DFT results

gas-phase reaction Sn(NMe2)3(OH) → Sn(NMe2)3 + OH by a collision-limit estimate on CCSD(T)//PBE0-D3(BJ) (remark: not checked against measurements) → log10 of an upper bound on the high-pressure rate constant in s⁻¹ at 200 °C -22.8, log10 of an upper bound on the high-pressure rate constant in s⁻¹ at 300 °C -15.8, log10 of an upper bound on the high-pressure rate constant in s⁻¹ at 400 °C -10.9
gas-phase reaction RuCp(dmpd) → Ru(dmpd) + Cp, dmpd: 2,4-dimethylpentadienyl by a collision-limit estimate on CCSD(T)//PBE0-D3(BJ) (remark: not checked against measurements) → log10 of an upper bound on the high-pressure rate constant in s⁻¹ at 200 °C -39.6, log10 of an upper bound on the high-pressure rate constant in s⁻¹ at 300 °C -28.9, log10 of an upper bound on the high-pressure rate constant in s⁻¹ at 400 °C -21.5
gas-phase reaction AlH2(SiH3) → AlH2 + SiH3 by a collision-limit estimate on PBE0-D3(BJ) (remark: not checked against measurements) → log10 of an upper bound on the high-pressure rate constant in s⁻¹ at 200 °C -14.3, log10 of an upper bound on the high-pressure rate constant in s⁻¹ at 300 °C -8.9, log10 of an upper bound on the high-pressure rate constant in s⁻¹ at 400 °C -5.2
gas-phase reaction SiF3(NMe2) → SiF3 + NMe2 by a collision-limit estimate on CCSD(T)//PBE0-D3(BJ) (remark: not checked against measurements) → log10 of an upper bound on the high-pressure rate constant in s⁻¹ at 200 °C -29.9, log10 of an upper bound on the high-pressure rate constant in s⁻¹ at 300 °C -21.3, log10 of an upper bound on the high-pressure rate constant in s⁻¹ at 400 °C -15.3